the aqueous cleavage of the Si-O bond of Si(OH)2-O in the ring Si(OH)2O(SiH2O) (a cluster model of strained SiO2) by two HF (associative mechanism, 3 additional explicit waters, preformed etchant complex at 1 mol/L) was studied in ωB97M-V/SMD//B3LYP-D4 (remark: this method missed its lab check; the change with temperature is unreliable), where its Gibbs free energy of activation ΔG‡ at 80 °C for the greatest climb from the reactants or any previously reached minimum equals 42.9 kJ/mol and its log10 of the Eyring rate constant per bond (s⁻¹) at 80 °C and 1 M preassociated etchant equals 6.5.
the aqueous oxidation of the Si-H bond of Si(SiH3)2F-H (a cluster model of silicon) by peracetic acid with HF (3 further explicit waters, etchant at 1 mol/L, its parts already together, multistep oxidation) was studied in ωB97M-V/SMD//B3LYP-D4 (remark: this method missed its lab check; the change with temperature is unreliable), where its Gibbs free energy of activation ΔG‡ at 80 °C for the greatest climb from the reactants or any previously reached minimum equals 110.3 kJ/mol and its log10 of the Eyring rate constant per bond (s⁻¹) at 80 °C and 1 M preassociated etchant equals -3.4.
the aqueous cleavage of the B-O bond of B(OH)2-OSi(OH)3 (a cluster model of borosilicate glass) by OH⁻ (2 further explicit waters, etchant at 1 mol/L, associative path) was studied in ωB97M-V/SMD//B3LYP-D4 (remark: this method missed its lab check; the change with temperature is unreliable), where its Gibbs free energy of activation ΔG‡ at 80 °C for the greatest climb from the reactants or any previously reached minimum equals 49.0 kJ/mol and its log10 of the Eyring rate constant per bond (s⁻¹) at 80 °C and 1 M etchant equals 5.6.
the aqueous SiF3-OSiF3 + H3PO4 reaction (Si–O cleavage, SiO2 cluster model) (microsolvated by 3 extra waters, 1 mol/L etchant, associative route) was studied in ωB97M-V/SMD//B3LYP-D4 (remark: this method missed its lab check; the change with temperature is unreliable), where its Gibbs free energy of activation ΔG‡ at 80 °C for the greatest climb from the reactants or any previously reached minimum equals 43.8 kJ/mol, its log10 of the Eyring rate constant per bond (s⁻¹) at 80 °C and 1 M etchant equals 6.4, its Gibbs free energy of activation ΔG‡ at 160 °C for the greatest climb from the reactants or any previously reached minimum equals 61.9 kJ/mol and its log10 of the Eyring rate constant per bond (s⁻¹) at 160 °C and 1 M etchant equals 5.5.
the aqueous scission of the indium–nitrogen bond in InF2(H2O)-NHIn(OH)2(H2O) (a molecular model for InN) by HF in the presence of H3O⁺ (3 additional explicit water molecules, 1 M preassociated etchant, incoming ligand binds to the metal first) was studied in ωB97M-V/SMD//B3LYP-D4 (remark: this method missed its lab check; the change with temperature is unreliable; the metal has fewer neighbors than in many solids, so may react far more easily than its film; the metal may hold too few waters; ωB97M-V's barriers on metals are below measured ones; forms with a further bridge, which can be much lower, were left out), where its Gibbs free energy of activation ΔG‡ at 80 °C for the greatest climb from the reactants or any previously reached minimum equals 85.8 kJ/mol and its log10 of the Eyring rate constant per bond (s⁻¹) at 80 °C and 1 M preassociated etchant equals 0.2.
the aqueous cleavage of the Si-O bond of SiH(CH3)2-OSiH3 (a cluster model of a silylated oxide or low-k film) by HF2⁻ (3 further explicit waters, etchant at 1 mol/L, associative path) was studied in ωB97M-V/SMD//B3LYP-D4 (remark: this method missed its lab check; the change with temperature is unreliable), where its Gibbs free energy of activation ΔG‡ at 80 °C for the greatest climb from the reactants or any previously reached minimum equals 86.0 kJ/mol and its log10 of the Eyring rate constant per bond (s⁻¹) at 80 °C and 1 M etchant equals 0.2.
Within ωB97M-V/SMD//B3LYP-D4, NH3-mediated Si–O bond hydrolysis in Si(OSiH3)3–OSiH3 (SiO2 cluster model) in water (microsolvated by 3 extra waters, 1 mol/L etchant, associative route) (remark: this method missed its lab check; the change with temperature is unreliable) is found to have a Gibbs free energy of activation ΔG‡ at 80 °C for the greatest climb from the reactants or any previously reached minimum of 82.8 kJ/mol and a log10 of the Eyring rate constant per bond (s⁻¹) at 80 °C and 1 M etchant of 0.6.
oxidation by aqueous peracetic acid (PAA) of the Ge–Ge bond in germanium modeled as a Ge(OH)F2–GeH3 cluster (3 more waters included explicitly, 1 mol dm⁻³ etchant, oxidation proceeds stepwise) was studied in ωB97M-V/SMD//B3LYP-D4 (remark: this method missed its lab check; the change with temperature is unreliable; B3LYP-D4 and ωB97M-V disagree, so the saddle may be misplaced; ωB97M-V's barriers for Ge and SiGe are far above those from measured etch rates), where its Gibbs free energy of activation ΔG‡ at 80 °C for the greatest climb from the reactants or any previously reached minimum equals 105.5 kJ/mol and its log10 of the Eyring rate constant per bond (s⁻¹) at 80 °C and 1 M etchant equals -2.7.
the aqueous cleavage of the Si-N bond of Si(NHSiH3)(NH2)2-NHSiH3 (a cluster model of silicon nitride) by HO2⁻ (keeping its O-O bond) (3 further explicit waters, etchant at 1 mol/L, associative path) was studied in ωB97M-V/SMD//B3LYP-D4 (remark: this method missed its lab check; the change with temperature is unreliable; ωB97M-V's Si-N barriers are far below those from measured etch rates), where its Gibbs free energy of activation ΔG‡ at 80 °C for the greatest climb from the reactants or any previously reached minimum equals 68.9 kJ/mol and its log10 of the Eyring rate constant per bond (s⁻¹) at 80 °C and 1 M etchant equals 2.7.
Within ωB97M-V/SMD//B3LYP-D4, the cleavage of the Si–O bond by aqueous OH⁻ in the Si(OSiH3)F2-OSiH3 cluster model of SiO2 (no extra explicit waters, [etchant] = 1 mol/L, by an associative mechanism) (remark: this method missed its lab check; the change with temperature is unreliable; with so few waters the barrier may be far off) is found to have a Gibbs free energy of activation ΔG‡ at 80 °C for the greatest climb from the reactants or any previously reached minimum of 71.9 kJ/mol and a log10 of the Eyring rate constant per bond (s⁻¹) at 80 °C and 1 M etchant of 2.2.
the aqueous cleavage of the Ge-O bond of Ge(OH)3-OGe(OH)3 (a cluster model of GeO2) by OH⁻ (2 further explicit waters, etchant at 1 mol/L, associative path) was studied in ωB97M-V/SMD//B3LYP-D4 (remark: this method missed its lab check; the change with temperature is unreliable), where its Gibbs free energy of activation ΔG‡ at 80 °C for the greatest climb from the reactants or any previously reached minimum equals 33.4 kJ/mol and its log10 of the Eyring rate constant per bond (s⁻¹) at 80 °C and 1 M etchant equals 7.9.
the aqueous cleavage of the Ge-O bond of Ge(GeH3)(OH)2-OGeH3 (a cluster model of germanium's native oxide) by HF with H3O⁺ (3 further explicit waters, etchant at 1 mol/L, its parts already together, associative path) was studied in ωB97M-V/SMD//B3LYP-D4 (remark: this method missed its lab check; the change with temperature is unreliable), where its Gibbs free energy of activation ΔG‡ at 80 °C for the greatest climb from the reactants or any previously reached minimum equals 32.3 kJ/mol and its log10 of the Eyring rate constant per bond (s⁻¹) at 80 °C and 1 M preassociated etchant equals 8.1.
Within ωB97M-V/SMD//B3LYP-D4, the aqueous cleavage of the Si-H bond of Si(SiH3)2F-H (a cluster model of silicon) by NH2O⁻ (3 further explicit waters, etchant at 1 mol/L, associative path) (remark: this method missed its lab check; the change with temperature is unreliable) is found to have a Gibbs free energy of activation ΔG‡ at 80 °C for the greatest climb from the reactants or any previously reached minimum (whether or not on the path) of 78.4 kJ/mol and a log10 of the Eyring rate constant per bond (s⁻¹) at 80 °C and 1 M etchant of 1.3.
the aqueous etching reaction in which HF acts with H3PO4 to split the Si–N bond of Si(NHSiH3)2(NH2)-NHSiH3 (a model cluster for Si3N4) (associative mechanism, 3 additional explicit waters, preformed etchant complex at 1 mol/L) was studied in ωB97M-V/SMD//B3LYP-D4 (remark: this method missed its lab check; the change with temperature is unreliable; ωB97M-V's Si-N barriers are far below those from measured etch rates), where its Gibbs free energy of activation ΔG‡ at 80 °C for the greatest climb from the reactants or any previously reached minimum equals 34.3 kJ/mol, its log10 of the Eyring rate constant per bond (s⁻¹) at 80 °C and 1 M preassociated etchant equals 7.8, its Gibbs free energy of activation ΔG‡ at 160 °C for the greatest climb from the reactants or any previously reached minimum equals 52.1 kJ/mol and its log10 of the Eyring rate constant per bond (s⁻¹) at 160 °C and 1 M preassociated etchant equals 6.7.
Within ωB97M-V/SMD//B3LYP-D4, the aqueous AlCl2(H2O)-NH2 + HCl reaction (Al–N cleavage, AlN cluster model) (3 additional explicit water molecules, 1 M preassociated etchant, incoming ligand binds to the metal first) (remark: this method missed its lab check; the change with temperature is unreliable; the metal has fewer neighbors than in many solids, so may react far more easily than its film; the metal may hold too few waters; ωB97M-V's barriers on metals are below measured ones) is found to have a Gibbs free energy of activation ΔG‡ at 80 °C for the greatest climb from the reactants or any previously reached minimum of 83.7 kJ/mol and a log10 of the Eyring rate constant per bond (s⁻¹) at 80 °C and 1 M preassociated etchant of 0.5.
Within ωB97M-V/SMD//B3LYP-D4, the oxidative attack of Br2 on the Al–P bond of the AlCl2(H2O)–PH2 cluster model of AlP in water (3 more waters included explicitly, 1 mol dm⁻³ etchant, oxidation proceeds stepwise) (remark: this method missed its lab check; the change with temperature is unreliable; rough, as its top isn't a saddle; the metal has fewer neighbors than in many solids, so may react far more easily than its film; the metal may hold too few waters; ωB97M-V's barriers on metals are below measured ones) is found to have a Gibbs free energy of activation ΔG‡ at 80 °C for the greatest climb from the reactants or any previously reached minimum of 12.4 kJ/mol and a log10 of the Eyring rate constant per bond (s⁻¹) at 80 °C and 1 M etchant of 11.0.
the aqueous-phase F⁻ attack that cleaves the Si–N bond of the SiN_x model cluster SiF3-NHSiH3 (microsolvated by 6 extra waters, 1 mol/L etchant, associative route) was studied in ωB97M-V/SMD//B3LYP-D4 (remark: this method missed its lab check; the change with temperature is unreliable; another path, with a much lower barrier, may be taken instead; ωB97M-V's Si-N barriers are far below those from measured etch rates), where its Gibbs free energy of activation ΔG‡ at 80 °C for the greatest climb from the reactants or any previously reached minimum equals 37.6 kJ/mol and its log10 of the Eyring rate constant per bond (s⁻¹) at 80 °C and 1 M etchant equals 7.3.
Within ωB97M-V/SMD//B3LYP-D4, the cleavage of the Si–Si bond in the Si cluster model Si(SiH3)(OH)2-SiH3 by aqueous HF2⁻ (associative path, 1 extra explicit water, 1 M etchant) (remark: this method missed its lab check; the change with temperature is unreliable; with so few waters the barrier may be far off) is found to have a Gibbs free energy of activation ΔG‡ at 80 °C for the greatest climb from the reactants or any previously reached minimum of 61.3 kJ/mol and a log10 of the Eyring rate constant per bond (s⁻¹) at 80 °C and 1 M etchant of 3.8.
Within ωB97M-V/SMD//B3LYP-D4, the aqueous oxidation of the Si-Ge bond of SiH2(GeH3)-GeH3 (a cluster model of SiGe) by H2O2 (no further explicit waters, etchant at 1 mol/L, one-step oxidation) (remark: this method missed its lab check; the change with temperature is unreliable; ωB97M-V's barriers for Ge and SiGe are far above those from measured etch rates) is found to have a Gibbs free energy of activation ΔG‡ at 80 °C for the greatest climb from the reactants or any previously reached minimum of 171.4 kJ/mol and a log10 of the Eyring rate constant per bond (s⁻¹) at 80 °C and 1 M etchant of -12.5.
the reaction of the F⁻ ion with Si(SiH3)3-H (a cluster model of Si) in water that breaks the Si-H bond (microsolvated by 6 extra waters, 1 mol/L etchant, associative route) was studied in ωB97M-V/SMD//B3LYP-D4 (remark: this method missed its lab check; the change with temperature is unreliable), where its Gibbs free energy of activation ΔG‡ at 80 °C for the greatest climb from the reactants or any previously reached minimum equals 126.5 kJ/mol and its log10 of the Eyring rate constant per bond (s⁻¹) at 80 °C and 1 M etchant equals -5.8.
Within ωB97M-V/SMD//B3LYP-D4, rupture of the Hf-O bond in Hf(OH)3-OZr(OH)3, a doped or mixed HfO2 cluster model, by HCl (aq) (3 additional explicit water molecules, 1 M preassociated etchant, incoming ligand binds to the metal first) (remark: this method missed its lab check; the change with temperature is unreliable; the metal has fewer neighbors than in many solids, so may react far more easily than its film; the metal may hold too few waters; ωB97M-V's barriers on metals are below measured ones; forms with a further bridge, which can be much lower, were left out) is found to have a Gibbs free energy of activation ΔG‡ at 80 °C for the greatest climb from the reactants or any previously reached minimum of 59.0 kJ/mol and a log10 of the Eyring rate constant per bond (s⁻¹) at 80 °C and 1 M preassociated etchant of 4.1.
the SiH(GeH3)(OH)-GeH3 + OH⁻ + N(CH3)4⁺ reaction (aqueous, Si-Ge cleavage, SiGe cluster model) (associative mechanism, 3 additional explicit waters, preformed etchant complex at 1 mol/L) was studied in ωB97M-V/SMD//B3LYP-D4 (remark: this method missed its lab check; the change with temperature is unreliable; ωB97M-V's barriers for Ge and SiGe are far above those from measured etch rates), where its Gibbs free energy of activation ΔG‡ at 80 °C for the greatest climb from the reactants or any previously reached minimum equals 61.4 kJ/mol and its log10 of the Eyring rate constant per bond (s⁻¹) at 80 °C and 1 M preassociated etchant equals 3.8.
the aqueous Si(OH)3-Ge(GeH3)3 + HF reaction (Si–Ge cleavage, SiGe cluster model) (microsolvated by 3 extra waters, 1 mol/L etchant, associative route) was studied in ωB97M-V/SMD//B3LYP-D4 (remark: this method missed its lab check; the change with temperature is unreliable; ωB97M-V's barriers for Ge and SiGe are far above those from measured etch rates), where its Gibbs free energy of activation ΔG‡ at 80 °C for the greatest climb from the reactants or any previously reached minimum equals 59.7 kJ/mol and its log10 of the Eyring rate constant per bond (s⁻¹) at 80 °C and 1 M etchant equals 4.0.
Within ωB97M-V/SMD//B3LYP-D4, the aqueous cleavage of the Si-H bond of SiH2(CH3)-H (a cluster model of hydrogen-rich SiC or SiCO) by F⁻ (3 further explicit waters, etchant at 1 mol/L, associative path) (remark: this method missed its lab check; the change with temperature is unreliable) is found to have a Gibbs free energy of activation ΔG‡ at 80 °C for the greatest climb from the reactants or any previously reached minimum of 118.2 kJ/mol and a log10 of the Eyring rate constant per bond (s⁻¹) at 80 °C and 1 M etchant of -4.6.